First-principles data

## LaBiO3 in No. 215
r2SCAN+U results
atomic volume: 18.3 Å³ per atom

## HfFeAs in No. 62
r2SCAN results
site magnetic moment (max.): 2.47 μ_B
μ_0M_s: 0.00 T
absolute spin polarisation at the Fermi level: 0.00 %
energy of the lowest non-ferromagnetic order relative to the ferromagnetic state: -32 meV per magnetic atom

## Ba2PdSe3 in No. 71
HSE06 results
total magnetic moment per atom: 0.00 μ_B/atom

## chromium carbodiimide in No. 167
HSE06 results
computed VBM–CBM gap: 3.00 eV

## LaCeN2 in No. 166
r2SCAN results
remark: the magnetic order is undecided
total magnetic moment per atom: 0.00 μ_B/atom

## LiSr3Ca2YMg11N12 in No. 8
r2SCAN results
signed distance to the hull of all other phases (positive above): 27 meV/atom

## FeCo2Pd6 in No. 162
r2SCAN results
atomic volume: 14.0 Å³ per atom

## (210) NaBaHfTaO6 surface in No. 216
r2SCAN results
surface energy: 1.53 J m⁻²

## Li2In5As3Te4 in I-4m2
HSE06 results
computed VBM–CBM gap: 1.16 eV

## Ca3YO4 in Pm-3m
r2SCAN results
atomic volume: 13.7 Å³ per atom

## Tl2ReTc3O16 in No. 82
r2SCAN+rVV10 results
crystal density: 5.79 g cm⁻³
signed distance to the hull of all other phases (positive above): 31 meV/atom
atomisation energy per atom: 4.95 eV/atom

## KTi2O2N in P63/mmc
r2SCAN results
computed VBM–CBM gap: 0.00 eV